DFT results

compound & space group & method & result & measured \\
\hline
LaNiAl$_{4}$ intermetallic & Cmcm & r2SCAN meta-GGA & ρ(300 K) for 8 nm × 8 nm wire from r2SCAN 27.8 μΩ-cm & - \\
lithium aluminum phosphide Li$_{3}$AlP$_{2}$ & Ibam & r2SCAN meta-GGA & atomic volume 16.5 A^3/atom & - \\
β-PbLi & Pm-3m & r2SCAN+rVV10 & ρ 8.15 g/cm^3; energy above the convex hull of competing phases -28 meV per atom; E$_{coh}$ per atom 2.67 eV/atom; DOS at the Fermi level 0.32 per eV per atom & - \\
hexagonal antiperovskite Ba$_{3}$SbN & - & r2SCAN+rVV10 & Fröhlich energy-loss rate per hot electron 2.568 eV/ps; inverse polar-phonon emission rate of hot electrons 9.6 fs; hot-electron effective mass 0.514 mₑ; hot-hole energy loss rate via polar optical phonon emission 2.195 eV/ps; polar LO-phonon emission time τ$_{em}$ of hot holes 11.1 fs; hot-hole effective mass 0.429 mₑ & - \\
lithium cerium bromide Li$_{2}$CeBr$_{6}$ & C2/m & r2SCAN+rVV10 & ρ 4.11 g/cm^3; energy above the convex hull of competing phases 22 meV per atom; E$_{coh}$ per atom 3.56 eV/atom & - \\
yttrium tungsten oxide Y$_{6}$WO$_{12}$ & R-3 & r2SCAN meta-GGA & E$_{f}$ -3.63 eV/atom & formation enthalpy -6694 kJ/mol \\
radium mercury tungsten oxide Ra$_{2}$HgWO$_{6}$ & Fm-3m & r2SCAN meta-GGA & electron effective mass m* 0.36 mₑ & - \\
CaCuH2 & P4/mmm & r2SCAN meta-GGA & atomic volume 11.1 A^3/atom & - \\
rubidium calcium lutetium fluoride Rb$_{7}$CaLu$_{6}$F$_{27}$ & R3 & r2SCAN, of the electrons alone, at long wavelengths & refractive index (RI) 1.459; optical birefringence 0.007 & - \\
Nb$_{2}$NS$_{2}$ & P-3m1 & DFT-LDA & magnetic moment per atom 0.00 μ_B/atom & - \\
calcium palladium hydride Ca$_{2}$PdH$_{5}$ & Cmmm & r2SCAN+rVV10 & E$_{f}$ -0.61 eV/atom & - \\
TlNbS2 & P63/mmc & r2SCAN meta-GGA & atomic volume 22.4 A^3/atom & - \\